Computed values

Mn3SbTe3 [P63/m], calculated at 300 K; r2SCAN+rVV10; cubic forces at classical thermal displacements percent of harmonic: 26; four phonon percent of heat carrying phonons scattering: 7; tunnelling percent of conductivity: 9
Y2Ti2O5S2 [I4/mmm], calculated at 600 K; r²SCAN; cubic forces at classical thermal displacements percent of harmonic: 22; four phonon percent of heat carrying phonons scattering: 11; tunnelling percent of conductivity: 18
AlSiO3 [P-31m], calculated at 300 K; r²SCAN; cubic forces at classical thermal displacements percent of harmonic: 12; four phonon percent of heat carrying phonons scattering: 2; tunnelling percent of conductivity: 1
Mg3ZnS4 [P-43m], at 600 K; r²SCAN; cubic forces at classical thermal displacements percent of harmonic: 29; four phonon percent of heat carrying phonons scattering: 17; tunnelling percent of conductivity: 4
Sr2PbO4 [Pbam], calculated at 600 K; r²SCAN; cubic forces at classical thermal displacements percent of harmonic: 26; four phonon percent of heat carrying phonons scattering: 11; tunnelling percent of conductivity: 11
GeRuTe [P21/c], calculated at 300 K; r²SCAN; cubic forces at classical thermal displacements percent of harmonic: 13; four phonon percent of heat carrying phonons scattering: 3; tunnelling percent of conductivity: 1
Mg3ZnTe4 [P-43m], calculated at 300 K; r2SCAN+rVV10; cubic forces at classical thermal displacements percent of harmonic: 22; four phonon percent of heat carrying phonons scattering: 19; tunnelling percent of conductivity: 1
Ca2SnS4 [Cmmm], at 600 K; r2SCAN+rVV10; cubic forces at classical thermal displacements percent of harmonic: 29; four phonon percent of heat carrying phonons scattering: 11; tunnelling percent of conductivity: 8
FeSeS [P21/c], calculated at 600 K; r²SCAN; cubic forces at classical thermal displacements percent of harmonic: 15; four phonon percent of heat carrying phonons scattering: 6; tunnelling percent of conductivity: 2
SrCaTe2 [P4/mmm], calculated at 600 K; r2SCAN+rVV10; cubic forces at classical thermal displacements percent of harmonic: 27; four phonon percent of heat carrying phonons scattering: 20; tunnelling percent of conductivity: 4
Cu3TaTe3Se [R3m], at 600 K; r2SCAN+rVV10; cubic forces at classical thermal displacements percent of harmonic: 26; four phonon percent of heat carrying phonons scattering: 13; tunnelling percent of conductivity: 3
La2CoGaO6 [R-3], at 600 K; r2SCAN+U; cubic forces at classical thermal displacements percent of harmonic: 21; four phonon percent of heat carrying phonons scattering: 23; tunnelling percent of conductivity: 36